{"formula": "Si4Ge2CSn", "sg": "P3m1", "case": "P3m1 order with 31% unlike pairs", "xc": "r2SCAN", "density of states within about 0.4 eV of the Fermi level [states/eV per atom]": 0.157}
{"formula": "intermetallic KCo2Zn9", "sg": "P6/mmm", "case": "at p = 6 GPa", "xc": "r2SCAN", "density of states within about 0.4 eV of the Fermi level [states/eV per atom]": 0.607}
{"formula": "Zr8Al4CN3", "sg": "P-3m1", "case": "at the lattice parameters of Ti8Al4CN3", "xc": "r2SCAN", "density of states within about 0.4 eV of the Fermi level [states/eV per atom]": 0.401}
{"formula": "palladium tantalum silicide (Pd8Ta3Si)", "sg": "P-6m2", "xc": "PBEsol", "density of states within about 0.4 eV of the Fermi level [states/eV per atom]": 0.695}
{"formula": "Mn2AsCl", "sg": "P4mm", "case": "+1.2% biaxial strain parallel to (001)", "xc": "rev-vdW-DF2", "remark": "doubtful", "density of states within about 0.4 eV of the Fermi level [states/eV per atom]": 0.341}
{"formula": "Al4ZrC4", "sg": "P-3m1", "case": "+4.5% shear strain between [11-20] and [0001]", "xc": "LDA", "density of states within about 0.4 eV of the Fermi level [states/eV per atom]": 0.118}
{"formula": "Sn3C2Ge", "sg": "P3m1", "xc": "rev-vdW-DF2", "density of states within about 0.4 eV of the Fermi level [states/eV per atom]": 0.205}
{"formula": "scandium iron silicide (Sc3Fe2Si3)", "sg": "Cmcm", "case": "under +3.38% shear between [100] and [010]", "xc": "PBE", "density of states within about 0.4 eV of the Fermi level [states/eV per atom]": 0.628}
{"formula": "ordered Hf0.75Ti0.25Te2", "sg": "P2/m", "case": "+1.5% biaxial strain parallel to (001)", "xc": "PBE+D3(BJ)", "density of states within about 0.4 eV of the Fermi level [states/eV per atom]": 0.327, "energy relative to the unstrained cell [meV/atom]": 3.463, "mean in-plane stress, positive in tension [GPa]": 1.343}
{"formula": "ruthenium cobalt palladium silicide (RuCo2PdSi8)", "sg": "P4/mmm", "xc": "LDA", "density of states within about 0.4 eV of the Fermi level [states/eV per atom]": 0.330}
{"formula": "Zr3Si5C4Ge4", "sg": "Pm", "xc": "PBEsol", "density of states within about 0.4 eV of the Fermi level [states/eV per atom]": 0.312}
{"formula": "ordered Ge1.5Si1.5P4", "sg": "C2", "xc": "PBEsol", "density of states within about 0.4 eV of the Fermi level [states/eV per atom]": 0.265}
{"formula": "titanium tantalum vanadium nitride (Ti3Ta2VN6)", "sg": "Amm2", "xc": "rev-vdW-DF2", "density of states within about 0.4 eV of the Fermi level [states/eV per atom]": 0.448}
{"formula": "YSc2N3", "sg": "C2/m", "xc": "LDA", "density of states within about 0.4 eV of the Fermi level [states/eV per atom]": 0.045}
{"formula": "AgCu4As3S4", "sg": "Pm", "case": "-1.5% biaxial strain parallel to (001)", "xc": "PBE", "density of states within about 0.4 eV of the Fermi level [states/eV per atom]": 0.321, "energy relative to the unstrained cell [meV/atom]": 2.551, "mean in-plane stress, positive in tension [GPa]": -1.316}
{"formula": "tungsten molybdenum nitride (WMo5N6)", "sg": "C2/m", "xc": "PBE", "density of states within about 0.4 eV of the Fermi level [states/eV per atom]": 0.483}
{"formula": "ordered Hf0.5Zr1.5Cu", "sg": "P2/m", "case": "under +4.5% shear between [001] and [010]", "xc": "PBEsol", "density of states within about 0.4 eV of the Fermi level [states/eV per atom]": 0.698}
{"formula": "Hf8Al4CN3", "sg": "P-3m1", "case": "+4.5% biaxial strain parallel to (0001)", "xc": "PBE", "density of states within about 0.4 eV of the Fermi level [states/eV per atom]": 0.331}
{"formula": "V2Sn3S8Se2", "sg": "P3m1", "case": "+3% (0001) biaxial strain, out-of-plane dimension fixed", "xc": "PBE+D3(BJ)", "density of states within about 0.4 eV of the Fermi level [states/eV per atom]": 0.466, "spin polarisation near the Fermi level [%]": 75.79, "largest spin moment on one atom [μB]": 1.343, "energy relative to the unstrained cell [meV/atom]": 15.69, "mean in-plane stress, positive in tension [GPa]": 3.754}
{"formula": "NbSSe", "sg": "P3m1", "case": "+1.6% biaxial strain parallel to (0001)", "xc": "PBEsol", "remark": "doubtful", "density of states within about 0.4 eV of the Fermi level [states/eV per atom]": 0.708}
{"formula": "MoAsI", "sg": "Pnma", "case": "-0.5% biaxial strain parallel to (001)", "xc": "PBE+D3(BJ)", "density of states within about 0.4 eV of the Fermi level [states/eV per atom]": 0.582, "energy relative to the unstrained cell [meV/atom]": 0.604, "mean in-plane stress, positive in tension [GPa]": -0.821}
{"formula": "hafnium tungsten nitride (HfW2N3)", "sg": "P2/m", "xc": "WC", "density of states within about 0.4 eV of the Fermi level [states/eV per atom]": 0.537}
{"formula": "iron nickel boride (Fe3NiB2)", "sg": "Cmcm", "case": "+2% (001) biaxial strain, out-of-plane dimension fixed", "xc": "LDA", "density of states within about 0.4 eV of the Fermi level [states/eV per atom]": 0.700, "spin polarisation near the Fermi level [%]": -28.27, "largest spin moment on one atom [μB]": 2.322}
{"formula": "VO2", "sg": "I4/mmm", "case": "+3% uniaxial strain along [001]", "xc": "PBEsol", "density of states within about 0.4 eV of the Fermi level [states/eV per atom]": 0.477, "spin polarisation near the Fermi level [%]": 55.10, "largest spin moment on one atom [μB]": 0.715, "energy relative to the unstrained cell [meV/atom]": 2.980, "uniaxial stress, positive in tension [GPa]": 1.465}